[r2SCAN+rVV10] neptunium monotelluride (Pm-3m, #221): wavelength at the reflectance minimum = 650 nm, reflectance at the dip = 31 %
[r2SCAN] Hf9In2Ga (P4/mmm, #123): wavelength at the reflectance minimum = 730 nm, reflectance at the dip = 60 %
[r2SCAN] Ra2LaIrO6 (Fm-3m, #225): wavelength at the reflectance minimum = 420 nm, reflectance at the dip = 9 %
[r2SCAN] Y6Rh5Ga (Immm): wavelength at the reflectance minimum = 520 nm, reflectance at the dip = 35 %